DFT results

Q: What does DFT-r2SCAN give for an O atom (bonded to 2 In, 1 Ga and 1 Zn; to 1 In, 1 Ga and 1 Zn without the defect; 3.40 Å from the defect) at an O vacancy with one H 2.9 Å away (charge -1; as H on metal; the missing O was bonded to 2 In and 2 Ga; the metals nearest to the vacant site are Zn at 0.9 Å, In at 2.2 Å, In at 2.4 Å, Ga at 2.6 Å and Zn at 3.4 Å) in amorphous In-Ga-Zn oxide (In:Ga:Zn = 2:3:1) (remark: such values missed their lab check; a learned potential made the glass; metals trap two of the electrons, and in HSE06 such forms are almost never as stable as charge +1)?
A: The ¹⁷O quadrupole coupling constant (C_Q) is 3.34 MHz and the electric-field-gradient (EFG) asymmetry η is 0.67.

Task: estimate the HSE06 on r²SCAN geometries result for an O atom (bonded to 3 In and 1 Zn at 2.03 to 2.34 Å) in amorphous In-Zn oxide (In:Zn = 2:1) (defect-free, quenched sample 8) (remark: such values missed their lab check; a learned potential made the glass).
Answer: ¹⁷O quadrupole coupling constant (C_Q) 3.21 MHz

Task: estimate the LAK on r²SCAN geometries result for an O atom (bonded to 2 Ga and 2 Zn; 2.78 Å from the defect) at an O vacancy with one H 2.9 Å away (charge -1; as H on metal; the missing O was bonded to 3 Ga; the metals nearest to the vacant site are Ga at 1.6 Å, Ga at 1.6 Å, Ga at 2.1 Å, Ga at 3.4 Å and Ga at 3.4 Å) in a-Ga-Zn-O (cation ratio Ga:Zn = 5:1) (remark: such values missed their lab check; a learned potential made the glass; metals trap two of the electrons).
Answer: ¹⁷O quadrupole coupling constant (C_Q) -1.67 MHz

Task: estimate the HSE06 on r²SCAN geometries result for an O atom (bonded to 2 In and 1 Ga; 3.11 Å from the defect) at interstitial H (charge -1; as a hydroxyl; nearest metals Ga at 2.3 Å, Ga at 2.3 Å, Zn at 2.8 Å, Zn at 3.0 Å and In at 3.0 Å) in amorphous phase of In-Ga-Zn-O with 1:2:1 cation stoichiometry (remark: such values missed their lab check; a learned potential made the glass; metals trap two of the electrons, and in HSE06 such forms are almost never as stable as charge +1; includes a lasting rearrangement of the glass).
Answer: ¹⁷O quadrupole coupling constant (C_Q) 4.03 MHz

Task: estimate the DFT-r2SCAN result for an O atom (bonded to 3 Ga; 2.67 Å from the defect) at an O vacancy holding two H (charge +2; as one H on metal and a hydroxyl; the missing O was bonded to 2 Ga and 1 Zn; nearest metals Ga at 1.8 Å, Ga at 1.9 Å, Zn at 2.6 Å, Ga at 2.9 Å and Ga at 3.7 Å) in amorphous phase of In-Ga-Zn-O with 1:4:1 cation stoichiometry (remark: such values missed their lab check; a learned potential made the glass).
Answer: ¹⁷O quadrupole coupling constant (C_Q) 5.92 MHz and electric-field-gradient (EFG) asymmetry η 0.26

Task: estimate the LAK on r²SCAN geometries result for an O atom (bonded to 1 In and 3 Zn; 3.80 Å from the defect) at an O vacancy (charge 0; the missing O was bonded to 3 In and 1 Zn; nearest metals In at 1.8 Å, In at 2.0 Å, Zn at 2.5 Å, In at 2.7 Å and In at 3.5 Å) in amorphous In-Zn oxide (In:Zn = 1:3) (remark: such values missed their lab check; a learned potential made the glass; it may ionize in a larger cell).
Answer: ¹⁷O quadrupole coupling constant (C_Q) 3.56 MHz

Q: What does DFT-r2SCAN give for an O atom (bonded to 2 In and 2 Zn; 3.50 Å from the defect) at interstitial H (charge -1; as a hydroxyl; nearest metals Zn at 2.5 Å, Zn at 2.6 Å, Ga at 2.6 Å, Zn at 2.7 Å and Zn at 3.0 Å) in amorphous phase of In-Ga-Zn-O with 5:1:6 cation stoichiometry (remark: such values missed their lab check; a learned potential made the glass; it may ionize in a larger cell; metals trap two of the electrons, and in HSE06 such forms are almost never as stable as charge +1; includes a lasting rearrangement of the glass)?
A: The ¹⁷O quadrupole coupling constant (C_Q) is 4.73 MHz and the electric-field-gradient (EFG) asymmetry η is 0.39.

Task: estimate the DFT-r2SCAN result for an O atom (bonded to 3 In; 2.77 Å from the defect) at an O vacancy with one H 4.3 Å away (charge -1; as H on metal; the missing O was bonded to 2 In and 1 Ga; the metals nearest to the vacant site are In at 1.8 Å, In at 2.0 Å, In at 2.2 Å, In at 2.3 Å and In at 3.8 Å) in a-In-Ga-O (cation ratio In:Ga = 2:1) (remark: such values missed their lab check; a learned potential made the glass; it may ionize in a larger cell; metals trap two of the electrons, and in HSE06 such forms are almost never as stable as charge +1).
Answer: ¹⁷O quadrupole coupling constant (C_Q) 5.08 MHz and electric-field-gradient (EFG) asymmetry η 0.88

Task: estimate the HSE06 on r²SCAN geometries result for an O atom (bonded to 4 In; 2.36 Å from the defect) at an O vacancy with one H 2.3 Å away (charge -1; as H on metal; the missing O was bonded to 1 In and 2 Zn; the metals nearest to the vacant site are Zn at 1.5 Å, Zn at 1.6 Å, In at 1.8 Å, In at 3.0 Å and In at 3.7 Å) in amorphous In-Zn oxide (In:Zn = 5:1) (remark: such values missed their lab check; a learned potential made the glass; it may ionize in a larger cell; metals trap two of the electrons, and in HSE06 such forms are almost never as stable as charge +1).
Answer: ¹⁷O quadrupole coupling constant (C_Q) -2.17 MHz

Task: estimate the DFT-r2SCAN result for an O atom (of a hydroxyl; neighbours Zn at 1.97 Å (which has 5 O), Zn at 2.07 Å (5 O), Zn at 2.09 Å (5 O); H at 0.970 Å; 0.97 Å from the defect) at interstitial H (charge +1; as a hydroxyl; nearest metals Zn at 2.4 Å, Zn at 2.4 Å, Zn at 2.5 Å, Zn at 2.7 Å and In at 2.7 Å) in amorphous phase of In-Ga-Zn-O with 1:1:4 cation stoichiometry (remark: such values missed their lab check; a learned potential made the glass).
Answer: ¹⁷O quadrupole coupling constant (C_Q) -6.07 MHz and electric-field-gradient (EFG) asymmetry η 0.46

Q: What does DFT-r2SCAN give for an O atom (bonded to 2 Ga and 1 Zn; 2.55 Å from the defect) at an O vacancy with one H 2.9 Å away (charge -1; as H on metal; the missing O was bonded to 1 In, 1 Ga and 2 Zn; the metals nearest to the vacant site are Ga at 1.7 Å, In at 1.9 Å, Zn at 2.2 Å, Zn at 2.3 Å and In at 3.6 Å) in amorphous phase of In-Ga-Zn-O with 3:2:1 cation stoichiometry (remark: such values missed their lab check; a learned potential made the glass; it may ionize in a larger cell; metals trap two of the electrons, and in HSE06 such forms are almost never as stable as charge +1)?
A: The ¹⁷O quadrupole coupling constant (C_Q) is 5.74 MHz and the electric-field-gradient (EFG) asymmetry η is 0.35.

Q: What does DFT-r2SCAN give for an O atom (bonded to 4 Zn; 3.08 Å from the defect) at interstitial H (charge +1; as a hydroxyl; nearest metals Zn at 2.4 Å, In at 2.6 Å, In at 2.7 Å, Zn at 2.9 Å and Zn at 3.0 Å) in amorphous phase of In-Ga-Zn-O with 1:1:2 cation stoichiometry (remark: such values missed their lab check; a learned potential made the glass)?
A: The ¹⁷O quadrupole coupling constant (C_Q) is 2.49 MHz and the electric-field-gradient (EFG) asymmetry η is 0.77.

Q: What does LAK on r²SCAN geometries give for an O atom (neighbours Ga at 1.88 Å (which has 4 O), Zn at 1.92 Å (3 O), In at 2.06 Å (4 O); 2.83 Å from the defect) at an O vacancy (charge +2; the missing O was bonded to 2 In and 1 Zn; nearest metals In at 2.2 Å, In at 2.3 Å, Zn at 2.5 Å, Zn at 2.9 Å and Ga at 3.5 Å) in amorphous phase of In-Ga-Zn-O with 2:1:2 cation stoichiometry (remark: such values missed their lab check; a learned potential made the glass)?
A: The ¹⁷O quadrupole coupling constant (C_Q) is 5.60 MHz and the electric-field-gradient (EFG) asymmetry η is 0.38.

Q: What does HSE06 on r²SCAN geometries give for an O atom (bonded to 1 Ga and 2 Zn at 1.85 to 1.91 Å) in a-Ga-Zn-O (cation ratio Ga:Zn = 1:2) (quenched sample no. 4, free of defects) (remark: such values missed their lab check; a learned potential made the glass)?
A: The ¹⁷O quadrupole coupling constant (C_Q) is 4.97 MHz.

Task: estimate the LAK on r²SCAN geometries result for an O atom (bonded to 3 In; to 4 In without the defect; 3.01 Å from the defect) at an O vacancy (charge +2; the missing O was bonded to 2 In and 2 Zn; nearest metals Zn at 2.4 Å, In at 2.6 Å, Zn at 2.6 Å, In at 2.7 Å and In at 3.3 Å) in amorphous In-Ga-Zn oxide (In:Ga:Zn = 5:1:3) (remark: such values missed their lab check; a learned potential made the glass; includes a lasting rearrangement of the glass).
Answer: ¹⁷O quadrupole coupling constant (C_Q) 4.56 MHz

Q: What does HSE06 on r²SCAN geometries give for an O atom (neighbours Ga at 1.85 Å (which has 4 O), Zn at 2.09 Å (5 O), In at 2.10 Å (4 O); 3.0 Å from the defect) at an O vacancy holding one H (charge +1; as H on metal; the missing O was bonded to 3 In and 1 Ga; nearest metals Ga at 1.9 Å, In at 2.3 Å, In at 2.5 Å, In at 2.8 Å and In at 3.5 Å) in amorphous In-Ga-Zn oxide (In:Ga:Zn = 10:1:1) (remark: such values missed their lab check; a learned potential made the glass; the sign means little, as η is near 1)?
A: The ¹⁷O quadrupole coupling constant (C_Q) is -4.16 MHz and the electric-field-gradient (EFG) asymmetry η is 1.

Q: What does LAK on r²SCAN geometries give for an O atom (bonded to 3 In; 2.58 Å from the defect) at an O vacancy with one H 4.0 Å away (charge -1; as H on metal; the missing O was bonded to 1 In, 1 Ga and 1 Zn; the metals nearest to the vacant site are Ga at 1.4 Å, In at 1.7 Å, Zn at 2.2 Å, Zn at 3.3 Å and In at 3.5 Å) in amorphous form of InGaZnO<sub>4</sub> (remark: such values missed their lab check; a learned potential made the glass; metals trap two of the electrons, and in HSE06 such forms are almost never as stable as charge +1)?
A: The ¹⁷O quadrupole coupling constant (C_Q) is 4.89 MHz.

Task: estimate the DFT-r2SCAN result for an O atom (bonded to 2 In and 1 Ga; 3.45 Å from the defect) at an O vacancy holding one H (charge -1; as H on metal; the missing O was bonded to 1 In and 2 Ga; nearest metals Ga at 2.0 Å, Ga at 2.2 Å, In at 2.3 Å, In at 2.8 Å and In at 3.5 Å) in a-In-Ga-O (cation ratio In:Ga = 1:1) (remark: such values missed their lab check; a learned potential made the glass; metals trap two of the electrons, and in HSE06 such forms are almost never as stable as charge +1; includes a lasting rearrangement of the glass).
Answer: ¹⁷O quadrupole coupling constant (C_Q) -4.42 MHz and electric-field-gradient (EFG) asymmetry η 0.76

Q: What does HSE06 on r²SCAN geometries give for an O atom (bonded to 2 Ga and 1 Zn at 1.82 to 1.98 Å) in a-Ga-Zn-O (cation ratio Ga:Zn = 2:1) (quenched sample no. 4, free of defects) (remark: such values missed their lab check; a learned potential made the glass)?
A: The ¹⁷O quadrupole coupling constant (C_Q) is 6.30 MHz.

Task: estimate the LAK on r²SCAN geometries result for an O atom (bonded to 2 In and 1 Ga; 2.67 Å from the defect) at an O vacancy holding two H (charge 0; as two H on metals; the missing O was bonded to 1 In and 2 Ga; nearest metals Ga at 1.6 Å, Ga at 2.1 Å, In at 2.4 Å, Ga at 3.2 Å and Ga at 3.6 Å) in a-In-Ga-O (cation ratio In:Ga = 1:5) (remark: such values missed their lab check; a learned potential made the glass).
Answer: ¹⁷O quadrupole coupling constant (C_Q) 5.44 MHz

Q: What does LAK on r²SCAN geometries give for an O atom (bonded to 3 In; 3.48 Å from the defect) at interstitial H (charge +1; as a hydroxyl; nearest metals In at 2.6 Å, In at 2.7 Å, In at 2.8 Å, Zn at 3.0 Å and In at 3.1 Å) in a-In-Zn-O (cation ratio In:Zn = 1:1) (remark: such values missed their lab check; a learned potential made the glass)?
A: The ¹⁷O quadrupole coupling constant (C_Q) is 2.25 MHz.

Q: What does HSE06 on r²SCAN geometries give for an O atom (bonded to 1 In, 1 Ga and 2 Zn; 2.94 Å from the defect) at interstitial H (charge -1; as H on metal; nearest metals In at 1.9 Å, In at 2.2 Å, Ga at 2.8 Å, Zn at 2.9 Å and In at 2.9 Å) in amorphous In-Ga-Zn oxide (In:Ga:Zn = 3:1:1) (remark: such values missed their lab check; a learned potential made the glass; usually not the lowest form at this charge)?
A: The ¹⁷O quadrupole coupling constant (C_Q) is 1.36 MHz.

Task: estimate the DFT-r2SCAN result for an O atom (bonded to 1 In, 1 Ga and 1 Zn; 2.94 Å from the defect) at interstitial H (charge -1; as H on metal; nearest metals Zn at 1.7 Å, Zn at 1.7 Å, Zn at 3.1 Å, Zn at 3.1 Å and Zn at 3.3 Å) in amorphous In-Ga-Zn oxide (In:Ga:Zn = 1:3:6) (remark: such values missed their lab check; a learned potential made the glass; usually not the lowest form at this charge).
Answer: ¹⁷O quadrupole coupling constant (C_Q) 3.57 MHz and electric-field-gradient (EFG) asymmetry η 0.35

Q: What does LAK on r²SCAN geometries give for an O atom (bonded to 1 In and 2 Ga; 2.97 Å from the defect) at an O vacancy (charge +2; the missing O was bonded to 2 In and 1 Ga; nearest metals Ga at 2.1 Å, In at 2.2 Å, In at 2.4 Å, Ga at 2.9 Å and Ga at 3.4 Å) in a-In-Ga-O (cation ratio In:Ga = 1:2) (remark: such values missed their lab check; a learned potential made the glass)?
A: The ¹⁷O quadrupole coupling constant (C_Q) is 5.57 MHz.

Q: What does DFT-r2SCAN give for an O atom (bonded to 4 In; to 3 In without the defect; 3.79 Å from the defect) at interstitial H (charge +1; as a hydroxyl; nearest metals Zn at 2.3 Å, Ga at 2.5 Å, In at 2.6 Å, In at 3.4 Å and In at 3.4 Å) in amorphous In-Ga-Zn oxide (In:Ga:Zn = 4:1:1) (remark: such values missed their lab check; a learned potential made the glass; includes a lasting rearrangement of the glass)?
A: The ¹⁷O quadrupole coupling constant (C_Q) is 1.80 MHz and the electric-field-gradient (EFG) asymmetry η is 0.37.

Task: estimate the HSE06 on r²SCAN geometries result for an O atom (bonded to 2 In and 2 Zn; 2.72 Å from the defect) at an O vacancy holding one H (charge -1; as H on metal; the missing O was bonded to 3 In and 1 Zn; nearest metals In at 2.0 Å, Zn at 2.4 Å, In at 2.4 Å, In at 2.5 Å and Zn at 2.9 Å) in amorphous In-Ga-Zn oxide (In:Ga:Zn = 2:1:3) (remark: such values missed their lab check; a learned potential made the glass; metals trap two of the electrons, and in HSE06 such forms are almost never as stable as charge +1; includes a lasting rearrangement of the glass).
Answer: ¹⁷O quadrupole coupling constant (C_Q) 2.86 MHz

Task: estimate the LAK on r²SCAN geometries result for an O atom (bonded to 4 Zn; 3.83 Å from the defect) at an O vacancy holding two H (charge +2; as one H on metal and a hydroxyl; the missing O was bonded to 1 Ga and 3 Zn; nearest metals Ga at 1.8 Å, Zn at 1.9 Å, Zn at 2.5 Å, Ga at 3.2 Å and Zn at 3.2 Å) in a-Ga-Zn-O (cation ratio Ga:Zn = 1:5) (remark: such values missed their lab check; a learned potential made the glass).
Answer: ¹⁷O quadrupole coupling constant (C_Q) 1.70 MHz

Q: What does LAK on r²SCAN geometries give for an O atom (bonded to 1 In, 1 Ga and 1 Zn; 3.76 Å from the defect) at an O vacancy holding one H (charge -1; as H on metal; the missing O was bonded to 3 In and 1 Zn; nearest metals In at 1.8 Å, In at 2.1 Å, Zn at 2.2 Å, In at 2.3 Å and Ga at 3.2 Å) in amorphous In-Ga-Zn oxide (In:Ga:Zn = 2:1:1) (remark: such values missed their lab check; a learned potential made the glass; it may ionize in a larger cell; metals trap two of the electrons, and in HSE06 such forms are almost never as stable as charge +1; the sign means little, as η is near 1)?
A: The ¹⁷O quadrupole coupling constant (C_Q) is 4.49 MHz.

Task: estimate the HSE06 on r²SCAN geometries result for an O atom (bonded to 2 In and 1 Zn; 3.83 Å from the defect) at interstitial H (charge -1; as H on metal; nearest metals In at 1.8 Å, Zn at 2.7 Å, In at 2.8 Å, Zn at 2.9 Å and Zn at 2.9 Å) in a-In-Zn-O (cation ratio In:Zn = 1:5) (remark: such values missed their lab check; a learned potential made the glass; usually not the lowest form at this charge; includes a lasting rearrangement of the glass).
Answer: ¹⁷O quadrupole coupling constant (C_Q) 4.92 MHz

Task: estimate the LAK on r²SCAN geometries result for an O atom (bonded to 3 Ga; 2.76 Å from the defect) at an O vacancy holding two H (charge 0; as two H on metals; the missing O was bonded to 3 Ga; nearest metals Ga at 1.9 Å, Ga at 2.2 Å, Ga at 2.6 Å, Ga at 2.7 Å and Ga at 2.9 Å) in amorphous form of Ga<sub>2</sub>O<sub>3</sub> (remark: such values missed their lab check; a learned potential made the glass).
Answer: ¹⁷O quadrupole coupling constant (C_Q) 4.98 MHz

Task: estimate the HSE06 on r²SCAN geometries result for an O atom (bonded to 4 In at 2.08 to 2.40 Å) in a-In-Ga-O (cation ratio In:Ga = 3:1) (quenched sample no. 7, free of defects) (remark: such values missed their lab check; a learned potential made the glass).
Answer: ¹⁷O quadrupole coupling constant (C_Q) 2.61 MHz

Q: What does DFT-r2SCAN give for an O atom (bonded to 2 Ga and 1 Zn; 2.83 Å from the defect) at an O vacancy holding two H (charge +2; as one H on metal and a hydroxyl; the missing O was bonded to 2 Ga and 1 Zn; nearest metals Zn at 1.7 Å, Ga at 1.8 Å, Ga at 3.0 Å, Ga at 3.1 Å and Ga at 3.6 Å) in amorphous Ga-Zn oxide (Ga:Zn = 1:1) (remark: such values missed their lab check; a learned potential made the glass; includes a lasting rearrangement of the glass)?
A: The ¹⁷O quadrupole coupling constant (C_Q) is 4.83 MHz and the electric-field-gradient (EFG) asymmetry η is 0.79.